Computed values

Formula, Case, Method, Remark, Work function with the adsorbate [eV]
"bare NiSi(010), in the setting Pnma, whose b is the shortest axis", "intact adsorbed BCl3, coverage 0.89 per nm²", r²SCAN on r²SCAN+rVV10 geometries, "the thin slab distorts; the surface is metastable, as it has a lower form; at best metastable, as a reacted form is lower", 5.05